First-principles data

Formula & Symmetry & Case & Method & Remark & Substitution energy [eV] \\
\hline
BaAgBi & P6₃/mmc, #194 & substitutional strontium impurity at the barium site, 1-in-8 replacement & DFT (PBE) & doubtful: it includes the strain energy of another functional's geometry & 0.2 \\
SrPd₂As₂ & I4/mmm, #139 & substitutional barium impurity at the strontium site, 1-in-5 replacement & DFT (PBE) & - & 0.1 \\
SiGe & Cm & Ga substituting for Si (site 2 of 6), 1 in 18 & DFT (PBE) & doubtful: it includes the strain energy of another functional's geometry & 0.3 \\
Li₃PS₄ & Fmm2, #42 & substitutional germanium impurity at the phosphorus site, (110) biaxial strain ε_∥ = -0.75% (ordered-cell indexing), 1 of 4 sublattice sites & r2SCAN meta-GGA & doubtful: it includes the strain energy of another functional's geometry & 1.4 \\
Zn2C & Pnnm & Pt substituting for Zn, 1 in 16 & r2SCAN meta-GGA & doubtful: it includes the strain energy of another functional's geometry & 0.5 \\
Ge₂SiN₄ & Imma, #74 & substitutional bismuth impurity at the germanium site (6-fold site), 1-in-8 replacement & PET-OMat-S (machine-learned potential) & - & 5.0 \\
Ga4TeSe3 & P3m1 & Br substituting for Se (site 1 of 3), under +2.4% of biaxial strain in the (0001) plane, 1 in 12 & r²SCAN+rVV10 & doubtful: it includes the strain energy of another functional's geometry & 0.8 \\
tetragonal ZrO₂ & - & substitutional titanium impurity at the zirconium site, 1-in-8 replacement & MACE-MPA-0 (machine-learned potential) & - & 1.2 \\
spinel MgGa2O4 & Fd-3m & Bi substituting for Mg, 1 in 4 & MACE-MPA-0+D3(BJ) (machine-learned potential) & - & 5.2 \\
SrAg₂Ge₂ & I4/mmm, #139 & substitutional barium impurity at the strontium site, 1-in-5 replacement & DFT (PBEsol) & - & 0.0 \\
GeSi₂C₂Sn & I-4m2, #119 & substitutional gallium impurity at the germanium site, 1-in-5 replacement & revPBE & doubtful: it includes the strain energy of another functional's geometry & 0.3 \\
NbSiC₂ & P3m1, #156 & substitutional antimony impurity at the niobium site (site 1 of 2), 1-in-8 replacement & PET-OMat-S (machine-learned potential) & - & 2.9 \\
ZrTi₂N₃ & P-3m1, #164 & substitutional tin impurity at the zirconium site, 1-in-4 replacement & MACE-MPA-0 (machine-learned potential) & - & 5.9 \\
PtSeTe & P3m1, #156 & substitutional antimony impurity at the tellurium site, 1-in-9 replacement & PET-MAD-S 1.6 (machine-learned potential) & doubtful: it relaxed to a cell whose proportions differ from the given one's by over 8% & 0.0 \\
Hf₂Si₂SeS & P4mm, #99 & substitutional carbon impurity at the sulfur site, 1-in-4 replacement & PET-OMat-S+D3(BJ) (machine-learned potential) & - & 4.1 \\
SiGe₅N₈ & Pm, #6 & substitutional carbon impurity at the nitrogen site (site 4 of 8), 1-in-16 replacement & MACE-MPA-0+D3(BJ) (machine-learned potential) & - & 2.5 \\
GaAlO₃ & R3c, #161 & substitutional lead impurity at the aluminum site, 1-in-8 replacement & DFT (PBEsol) & - & 8.1 \\
GeSi₂N₄ & Pm, #6 & substitutional indium impurity at the germanium site (site 1 of 2), 1-in-4 replacement & DFT-LDA & doubtful: it includes the strain energy of another functional's geometry & 3.2 \\
Al₃As₂Sb & Cm, #8 & substitutional germanium impurity at the aluminum site (next to 3 As and 1 Sb), 1-in-15 replacement & PBEsol+D3 & doubtful: it includes the strain energy of another functional's geometry & 1.5 \\
Hf₅Si₃N & P6₃/mcm, #193 & substitutional titanium impurity at the hafnium site (8-fold site), 1-in-20 replacement & MACE-MPA-0 (machine-learned potential) & - & -0.2 \\
SrTiO₃ & R3m, #160 & substitutional bismuth impurity at the titanium site, 1-in-7 replacement & BLYP & doubtful: it includes the strain energy of another functional's geometry & 8.6 \\
Ti2Pt2SiGe & P-4m2 & Co substituting for Pt, 1 in 8 & DFT (PBEsol) & - & 1.0 \\
chalcopyrite BeGeP₂ & - & substitutional boron impurity at the beryllium site, 1-in-8 replacement & DFT-LDA & doubtful: it includes the strain energy of another functional's geometry & 1.0 \\
Li & Im-3m & Hf substituting for Li, 1 in 54 & r2SCAN meta-GGA & - & 2.4 \\
GeSi3 & Pmc21 & Ga substituting for Ge, 1 in 8 & PET-OMat-S (machine-learned potential) & - & 0.3 \\
LuAl₃O₆ & R3, #146 & substitutional germanium impurity at the aluminum site (site 1 of 3), 1-in-12 replacement & PET-OMat-S (machine-learned potential) & - & 5.1 \\
LaY₂AlO₆ & R3, #146 & substitutional bismuth impurity at the yttrium site (site 1 of 2), 1-in-6 replacement & PET-OMat-S (machine-learned potential) & - & 6.1 \\
Si₂GeSn & P-4m2, #115 & substitutional arsenic impurity at the tin site, 1-in-8 replacement & DFT (PBEsol) & - & 0.3 \\
Sn3GeO8 & Immm & F substituting for O (site 1 of 3), 1 in 16 & r2SCAN meta-GGA & - & 0.4 \\
Ga₃Al₃N₅P & P3m1, #156 & substitutional zinc impurity at the aluminum site (site 2 of 3), 1-in-9 replacement & DFT (PBEsol) & - & 2.1 \\
InBSb₂ & P-4m2, #115 & substitutional tin impurity at the indium site, 1-in-8 replacement & DFT (PBE) & doubtful: it includes the strain energy of another functional's geometry & 0.6 \\
TaNbO₅ & P2/m, #10 & substitutional zirconium impurity at the tantalum site, 1-in-4 replacement & r2SCAN meta-GGA & doubtful & 1.0 \\